Calculations on Pb substituting for Zn (site 1 of 2) in β-ZnP2 (P21/c) (1 in 16) with BLYP (remark: doubtful: it includes the strain energy of another functional's geometry) yield an energy of substitution of 2.9 eV. With rVV10, we obtain for the Cl_Se defect (site 4 of 7) in Hf3Ta2S3Se7 (P3m1) (sublattice concentration 1/21) an energy of substitution of -0.8 eV.